YNiB4 (I4/mmm), Al substituting for B (3-fold site), 1 in 16 | DFT-PBEsol | substitution energy 2.6 eV
tetragonal TiPd₂ (I4/mmm), In at the Pd position (In_Pd), on 1 of 18 sublattice sites | r2SCAN-L (remark: doubtful: it includes the strain energy of another functional's geometry) | substitution energy -0.1 eV
AlB2 (P6/mmm), Cu substituting for Al, 1 in 8 | MS-B86bl | substitution energy 0.5 eV
orthorhombic CdZn₂Te₃ (C222₁), Ga at the Zn position (Ga_Zn) (site 2 of 2), on 1 of 8 sublattice sites | r2SCAN+D3(BJ) | substitution energy 1.2 eV